DFT results

Pd₂InO₄ [C2/c] was studied in OFR2, where its mean density of states in a window of roughly ±0.4 eV centred on E_F equals 0.346 states/eV per atom.
A two-dimensional structure of SbSeCl [P3m1] (1-layer-thick film) was studied in HSE06+D3(BJ) (remark: doubtful), where its ionization energy equals 6.25 eV.
Be(Mg) in hexagonal magnesium diboride (1/24 substitution) was studied in r2SCAN, where its lattice parameter along the a axis equals 3.064 Å, its lattice parameter c equals 3.514 Å, its doped-site bond distance d_avg, averaged over the 12 nearest neighbours equals 2.522 Å and its lattice volume change on a per-atom basis equals -0.163 %.
Hg3Se2Te [Pmm2] was studied in r²SCAN+D4, where its theoretical energy gap between occupied and unoccupied states equals 0.000 eV.
ZrTeS₂ [Pm] was studied in rev-vdW-DF2, where its theoretical bandgap equals 0.00 eV.
Within MACE-MPA-0 (machine-learned potential), MgPt4Pd4 [I4/mmm] is found to have a softest optical mode frequency at q = 0 (negative if unstable) of 82.66 cm^-1.
Within TASK, Cd(Ga) in GaAl₃N₃P [Pm] (1/4 substitution) (remark: doubtful) is found to have a theoretical widest band gap in the vicinity of the Fermi level of 1.301 eV.
Within HSE12s, Rh(Ge) in A15 niobium-germanium [Pm3̄n] (25% Rh substitution) is found to have a mean density of states in a window of roughly ±0.4 eV centred on E_F of 0.780 states/eV per atom.